DFT results

When the reaction MoH2(EtCp)2* → MoH(EtCp)2* + H* on Mo(110) precovered with 9.1 O per nm² (1.75 nm² cell) is calculated with harmonic transition-state theory on RPBE//rev-vdW-DF2 (remark: may be too fast, as any rise to the separated fragments isn't counted), the log10 of the unblocked reaction probability per gas-surface encounter at 300 °C (no blocking by the layer) is -2.8.
We ran harmonic transition-state theory on rev-vdW-DF2 on the Ru(acac)2(CO)2* → Ru(CH3C(O)CHC(CH2)O)(acac)(CO)2* + H* step on ruthenium (0001) bearing 5.0 adsorbed O atoms per nm² (1.59 nm² cell, acac: acetylacetonate) (remark: this method missed its lab check on clean surfaces' barriers; any barrier to entering the layer is left out; may be too fast, as any rise to the separated fragments isn't counted) and found that its log10 of the unblocked reaction probability per gas-surface encounter at 300 °C (no blocking by the layer) is 0.0.